Computed values

SnSiO3 [P2/c, #13]
functional: r²SCAN
first-order pressure coefficient of the electronic gap: -39.3 meV/GPa
calculated change in band gap per unit volumetric strain: 1.69 eV
calculated dE_g^dir/d ln V: 1.65 eV
B: 43.1 GPa

Rb3VF6 [C2/m, #12]
functional: r2SCAN+U
first-order pressure coefficient of the electronic gap: -7.6 meV/GPa
calculated change in band gap per unit volumetric strain: 0.28 eV
calculated dE_g^dir/d ln V: 0.28 eV
log-log slope of magnetic moment versus volume: 0.02
B: 36.3 GPa